{"formula": "In3Ga2As3Sb2", "sg": "Imm2", "xc": "PET-MAD-S 1.6 (machine-learned potential)", "Debye temperature ΘD from the average sound velocity [K]": 240.7}
{"formula": "(010)-oriented ScPt2Si surface", "sg": "Cmcm", "case": "14.6 Å thick", "xc": "PBEsol", "surface energy γ [J m-2]": 2.01}
{"formula": "Rh4NiZn", "case": "film with its surfaces parallel to the (100) planes, thickness ≈ 13 Å, indices referred to the ordered cell, Co substituted for the outermost Ni", "xc": "HSE12s", "net magnetic moment μ [Bohr magnetons per atom]": 0.98}
{"formula": "Mg5Zn3O8", "sg": "P2/m", "case": "neutral V_{O} center (site 2 of 4), relative to the pure elements, supercell of 32 atoms", "xc": "PBEsol", "energy of formation [eV]": 5.26}
{"formula": "(010)-oriented RuRhPtAl3 surface", "sg": "Amm2", "case": "8.3 Å thick", "xc": "mBEEF", "remark": "doubtful: it includes the strain energy of another functional's geometry", "surface energy γ [J m-2]": 2.24}
{"formula": "MnCrGa", "sg": "Fmm2", "xc": "vdW-DF-cx", "electronic density of states near the Fermi level (within about 0.4 eV) [states/eV per atom]": 0.720}
{"formula": "ZnInNO", "sg": "Pca2_1", "xc": "PBEsol", "volume [A^3/atom]": 13.6}
{"formula": "GeSbTe3", "case": "isolated sheet", "xc": "vdW-DF-cx", "electronic density of states near the Fermi level (within about 0.4 eV) [states/eV per atom]": 0.511}
{"formula": "MgCdZn2SeS3", "sg": "Cm", "xc": "SOGGA", "remark": "doubtful: it includes the strain energy of another functional's geometry", "ΔH_mix relative to MgCdZn2S4 (R3m) and MgCdZn2Se4 (R3m) [meV atom⁻¹]": 20.15}
{"formula": "(010)-oriented Cd2HgSSe2 surface", "sg": "Cmc2_1", "case": "7.4 Å thick", "xc": "r2SCAN", "ionization energy [eV]": 5.92}
{"formula": "PbSnSSe", "sg": "Pm", "xc": "r2SCAN", "remark": "doubtful: it includes the strain energy of another functional's geometry", "E_form [eV/atom]": -0.57}
{"formula": "(010)-oriented CuAlSTe surface", "sg": "Cc", "case": "15.9 Å thick", "xc": "r2SCAN", "ionization energy [eV]": 5.39}
{"formula": "Ni2InSn", "sg": "Pmm2", "case": "neutral Ni_{Sn} center (site 2 of 3), 24 atoms per supercell", "xc": "r2SCAN", "mean radial shift ⟨Δr⟩ of the defect's first neighbours (negative if inward) [Å]": -0.061, "max. displacement of host atoms [Å]": 0.081}
{"formula": "RuAl2", "sg": "I4/mmm", "case": "Cd_{Al} center, 1 of 32 replaced", "xc": "PBEsol", "substitution energy [eV]": 1.94}
{"formula": "CdHg2Se2Te", "sg": "Cmc21", "case": "(100) surface, 19.8 Å film", "xc": "PET-OMat-S (machine-learned potential)", "surface energy γ [J m-2]": 0.09}
{"formula": "Zr5Ru", "sg": "C2/m", "case": "Hf_{Zr} center (13-fold site), 1 of 30 replaced", "xc": "PBEsol", "substitution energy [eV]": -0.01}